DFT results

When Cl8KNaSc2 (No. 10) is calculated with r2SCAN+rVV10, the K 3p electron count per atom (filled states) is 6.0, the mean energy of the filled potassium 3p states measured from the valence band edge is -10.83 eV, the Sc 3d electron count per atom (filled states) is 1.5, the Cl 3p electron count per atom (filled states) is 5.5 and the mean energy of the filled chlorine 3p states measured from the valence band edge is -1.38 eV.
We ran r2SCAN+U on CaGa2VO6 (C2/c) and found that its Ga 4s electron count per atom (filled states) is 0.5, its mean energy of the filled gallium 4s states measured from the valence band edge is -7.14 eV, its Ga 4p electron count per atom (filled states) is 0.7, its mean energy of the filled gallium 4p states measured from the valence band edge is -5.00 eV, its V 3d electron count per atom (filled states) is 3.0 and its mean energy of the filled vanadium 3d states measured from the valence band edge is -3.75 eV.
We ran r2SCAN meta-GGA on CGe2Mn2Sc2 (No. 12) and found that its Sc 3d electron count per atom (filled states) is 1.8, its occupied Sc 3d band centre relative to EF is -2.56 eV, its Mn 3d electron count per atom (filled states) is 5.7, its occupied Mn 3d band centre relative to EF is -2.92 eV, its Ge 4s electron count per atom (filled states) is 1.4 and its occupied Ge 4s band centre relative to EF is -9.43 eV.
We ran r2SCAN meta-GGA on BiCu2Y2 (No. 127) and found that its Bi 6p electron count per atom (filled states) is 3.8 and its occupied Bi 6p band centre relative to EF is -3.10 eV.
When Pt(NH3)4Cl2·4NH3 (No. 14) is calculated with r2SCAN+rVV10, the Pt 5d electron count per atom (filled states) is 8.6, the mean energy of the filled platinum 5d states measured from the valence band edge is -0.74 eV, the N 2p electron count per atom (filled states) is 4.3, the mean energy of the filled nitrogen 2p states measured from the valence band edge is -5.06 eV, the H 1s electron count per atom (filled states) is 0.5 and the mean energy of the filled hydrogen 1s states measured from the valence band edge is -6.37 eV.
When CaAgSb (Pnma) is calculated with r2SCAN meta-GGA, the Ag 4d electron count per atom (filled states) is 9.9, the mean energy of the filled silver 4d states measured from the valence band edge is -5.42 eV, the Sb 5s electron count per atom (filled states) is 1.7, the mean energy of the filled antimony 5s states measured from the valence band edge is -9.97 eV, the Sb 5p electron count per atom (filled states) is 4.7 and the mean energy of the filled antimony 5p states measured from the valence band edge is -2.90 eV.
When TiAg3Zn4 (P4/mmm) is calculated with r2SCAN meta-GGA, the Ti 3d electron count per atom (filled states) is 3.2, the occupied Ti 3d band centre relative to EF is -1.55 eV, the Ag 4d electron count per atom (filled states) is 9.9, the occupied Ag 4d band centre relative to EF is -5.33 eV, the Zn 3d electron count per atom (filled states) is 10 and the occupied Zn 3d band centre relative to EF is -7.65 eV.
We ran r2SCAN+rVV10 on TlAg3TiTe4 (P-43m) and found that its Tl 6s electron count per atom (filled states) is 1.9, its mean energy of the filled thallium 6s states measured from the valence band edge is -4.87 eV, its Tl 6p electron count per atom (filled states) is 1.1, its Ag 4d electron count per atom (filled states) is 9.9, its mean energy of the filled silver 4d states measured from the valence band edge is -3.94 eV and its Ti 3d electron count per atom (filled states) is 2.9.
We ran r2SCAN+rVV10 on C11H9Cl2N3O5 (No. 2) and found that its C 2p electron count per atom (filled states) is 2.7, its mean energy of the filled carbon 2p states measured from the valence band edge is -5.45 eV, its H 1s electron count per atom (filled states) is 0.6, its mean energy of the filled hydrogen 1s states measured from the valence band edge is -5.91 eV, its O 2p electron count per atom (filled states) is 4.4 and its mean energy of the filled oxygen 2p states measured from the valence band edge is -3.98 eV.
We ran r2SCAN meta-GGA on BaGa4Pt2 (No. 71) and found that its Ga 4p electron count per atom (filled states) is 2.2 and its occupied Ga 4p band centre relative to EF is -3.38 eV.
When AuPb3 (No. 121) is calculated with r2SCAN meta-GGA, the Au 5d electron count per atom (filled states) is 9.6, the occupied Au 5d band centre relative to EF is -4.67 eV, the Pb 6s electron count per atom (filled states) is 1.8, the occupied Pb 6s band centre relative to EF is -8.22 eV, the Pb 6p electron count per atom (filled states) is 2.2 and the occupied Pb 6p band centre relative to EF is -2.92 eV.
When C12H20Cl2ORuS (No. 2) is calculated with r2SCAN+rVV10, the Ru 4d electron count per atom (filled states) is 6.8, the mean energy of the filled ruthenium 4d states measured from the valence band edge is -1.82 eV, the H 1s electron count per atom (filled states) is 0.7, the mean energy of the filled hydrogen 1s states measured from the valence band edge is -5.69 eV, the C 2p electron count per atom (filled states) is 3.0 and the mean energy of the filled carbon 2p states measured from the valence band edge is -5.44 eV.
When Ni2PdRhSi2 (No. 99) is calculated with r2SCAN meta-GGA, the Ni 3d electron count per atom (filled states) is 8.9, the occupied Ni 3d band centre relative to EF is -2.23 eV, the Rh 4d electron count per atom (filled states) is 8.5, the occupied Rh 4d band centre relative to EF is -2.61 eV, the Pd 4d electron count per atom (filled states) is 9.3 and the occupied Pd 4d band centre relative to EF is -3.78 eV.
When Sr(NO2)2·H2O (No. 4) is calculated with r2SCAN meta-GGA, the N 2p electron count per atom (filled states) is 2.5, the mean energy of the filled nitrogen 2p states measured from the valence band edge is -6.05 eV, the H 1s electron count per atom (filled states) is 0.4, the mean energy of the filled hydrogen 1s states measured from the valence band edge is -7.32 eV, the O 2p electron count per atom (filled states) is 4.6 and the mean energy of the filled oxygen 2p states measured from the valence band edge is -4.06 eV.
When Ge5Nd2Rh3 (No. 72) is calculated with r2SCAN meta-GGA, the Nd 5d electron count per atom (filled states) is 2.2, the occupied Nd 5d band centre relative to EF is -2.67 eV, the Rh 4d electron count per atom (filled states) is 8.4, the occupied Rh 4d band centre relative to EF is -2.89 eV, the Ge 4s electron count per atom (filled states) is 1.4 and the occupied Ge 4s band centre relative to EF is -9.03 eV.
We ran r2SCAN+rVV10 on AuK3Te (No. 63) and found that its Te 5p electron count per atom (filled states) is 5.3 and its mean energy of the filled tellurium 5p states measured from the valence band edge is -0.45 eV.